Computed values

Ba₂MnWO₆ (No. 139), N-on-O substitution, 1 out of 18
functional: PBE0
remark: not the ground state
calculated largest gap near E_F: 1.545 eV
calculated HOMO-LUMO energy gap ΔE_HL: 1.545 eV
total magnetization of the cell: 14 Bohr magnetons
largest single-site spin moment (m_max): 4.318 Bohr magnetons